Calculated properties

Within r2SCAN+rVV10, monoclinic IrSbP (space group P21) is found to have a total magnetic moment per atom of 0.00 μ_B/atom. triclinic PtAgF6 (space group P-1) was studied in DFT (r2SCAN), where its total magnetic moment per atom equals 0.00 μ_B/atom. Within DFT (r2SCAN), tetragonal thallium indium selenide (space group I4/mcm) is found to have a total magnetic moment per atom of 0.00 μ_B/atom. Within r2SCAN+rVV10, orthorhombic SnCaSe2 (space group Imma) is found to have a total magnetic moment per atom of 0.00 μ_B/atom. Within DFT (r2SCAN), cubic cadmium(II) fluoride is found to have a total magnetic moment per atom of 0.00 μ_B/atom. rhombohedral GaSrSbO (space group R3m) was studied in r2SCAN+rVV10, where its total magnetic moment per atom equals 0.00 μ_B/atom. orthorhombic B2ONH (space group Pnma) was studied in r2SCAN+rVV10, where its total magnetic moment per atom equals 0.00 μ_B/atom. tetragonal Ni3Y (space group I-42d) was studied in DFT (r2SCAN), where its total magnetic moment per atom equals 0.17 μ_B/atom. In experiments on Ni3Y (R-3m), the saturation moment per atom is 0.03 μB (magnetic measurement). Within DFT (r2SCAN), RbAu (space group Pm-3m) is found to have a total magnetic moment per atom of 0.00 μ_B/atom. Within DFT (r2SCAN), monoclinic ScBa2Cl7 (space group P21) is found to have a total magnetic moment per atom of 0.00 μ_B/atom. Within DFT (r2SCAN), trigonal Ta2ZrC3 (space group P-3m1) is found to have a total magnetic moment per atom of 0.00 μ_B/atom. Within r2SCANh, monoclinic Ba24LiN8F23 (space group Cm) is found to have a total magnetic moment per atom of 0.00 μ_B/atom.